formula; space group; system; method; remark; ballistic conductance per width [G₀/nm]; ballistic conductance per cross-sectional area [×10¹⁵ S/m²]; ratio to the bulk's ballistic conductance per area; ratio to the bulk's conductivity (at the same constant relaxation time); ratio to the clean film's ballistic conductance (along the same crystal direction)
WC (tungsten monocarbide); P-6m2; unsupported 0.71-nm-thick nanosheet with (0001) faces, made, 5 atomic layers, both faces W-terminated, with 6.8 N atoms/nm² adsorbed in an ordered layer on the top face, 300 K, current along [11-20]; PBEsol on rescaled r2SCAN geometries; not checked against measurements; 6.14; 0.673; 2.22; 1.99; 1.07